Simulation summary

We ran DFT (PBEsol) on the (100) surface plane of IrAgSi₂ (#31) (7.1 Å thick film) and found that its surface formation energy is 1.09 J/m².

When the (010) surface of NaLaAg2Zn2 (Cm) (4.7 Å film) is calculated with DFT (PBE) (remark: doubtful: it includes the strain energy of another functional's geometry), the surface formation energy is 0.93 J/m².

We ran DFT (PBE) on the (100) surface plane of cubic PdSe₂ (9.3 Å thick film) and found that its surface formation energy is 0.20 J/m².

We ran DFT (PBE) on the (111) surface of Ni3In (Pm-3m) (8.6 Å film) and found that its surface formation energy is 1.25 J/m².

When the (100) surface of Au2Cu5 (C2/m) (13.1 Å film) is calculated with DFT (PBE) (remark: doubtful: it includes the strain energy of another functional's geometry), the surface formation energy is 1.42 J/m².

We ran DFT (PBEsol) on the (110) surface plane of B2 RuAl (#221) (6.4 Å thick film) (remark: doubtful: it includes the strain energy of another functional's geometry) and found that its surface formation energy is 2.53 J/m².

We ran DFT (PBE) on the (001) surface plane of C49-TiSi₂ (7.2 Å thick film) and found that its surface formation energy is 1.61 J/m².

We ran rev-vdW-DF2 on the (112̄0) surface plane of FeCoNi (#156) (6.2 Å thick film) (remark: doubtful: it includes the strain energy of another functional's geometry) and found that its surface formation energy is 2.62 J/m².

We ran MACE-MPA-0 (machine-learned potential) on the (010) surface of InGaAlSb3 (Imm2) (6.7 Å film) and found that its surface formation energy is 0.43 J/m².

We ran r2SCAN+rVV10 on the (112̄0) surface plane of HfTiVN₃ (#156) (9.2 Å thick film) (remark: doubtful: it includes the strain energy of another functional's geometry) and found that its surface formation energy is 2.82 J/m².

When the (100) surface plane of LaRhGe₃ (#107) (8.8 Å thick film) is calculated with DFT (LDA) (remark: doubtful: it includes the strain energy of another functional's geometry), the surface formation energy is 1.26 J/m².

We ran PET-OMat-S (machine-learned potential) on the (010) surface plane of TiWAl₄ (#38) (5.8 Å thick film) and found that its surface formation energy is 1.70 J/m².

When the (112̄0) surface plane of PbSnO₂ (#160) (5.7 Å thick film) is calculated with PET-OMAD-S (machine-learned potential), the surface formation energy is 0.11 J/m².

When the (010) surface plane of PtCuSn₂ (#58) (7.1 Å thick film) is calculated with MACE-MPA-0 (machine-learned potential), the surface formation energy is 0.70 J/m².

When the (001) surface of MnP-type PdSi (Pnma) (12.1 Å film) is calculated with DFT (LDA), the surface formation energy is 1.92 J/m².

We ran DFT (PBE) on the (010) surface plane of FeAs₂ (#58) (15.0 Å thick film) (remark: doubtful) and found that its surface formation energy is 1.28 J/m².